Calculated properties

When Ag16Ga9B7Se32 (I-4) (no spin) is calculated with HSE06, the volume per atom is 22 Å^3/atom.